Simulation summary

With transition-state theory on HSE06-D3(BJ)//r²SCAN+rVV10, we obtain for BCl3 adsorbed on methylated amorphous SiO2 (a model of SiOCH), with 2.8 Si-CH3 and 1.4 OH per nm² (1.45 nm² cell) (remark: not checked against measurements; one patch of a glass that a learned potential made; the slab may have a lower form) a log10 of the rate constant of molecular desorption in s⁻¹ (150 °C) of 12.1 and a log10 of the rate constant of molecular desorption in s⁻¹ (250 °C) of 13.0.